First-principles data

## Ga2Mn2Se5, 2D slab, bilayer, parallel stacking, Se over Ga
rVV10 results
remark: doubtful
spin polarisation near the Fermi level: -0.81 %